Calculated properties

When TiGeO4 (Cmmm, No. 65) (P = 15 GPa) is calculated with DFT (LDA), the computed smallest direct gap is 1.318 eV.
We ran DFT-r2SCAN on ScRbO2 (P4/nmm, No. 129) (P = 3 GPa) (remark: without LO-TO splitting) and found that its ω_max(Γ) is 793 cm^-1.